compound, symmetry, method, average electron effective mass [m_e]
CaBiSbO6, P312, r2SCAN meta-GGA, 0.44
SnBa4F10, I4/m, r2SCAN meta-GGA, 1.17
GaAg2BO4, I-4, DFT (PBEsol), 0.27
B3PAsSb, Cm, r2SCAN meta-GGA, 0.29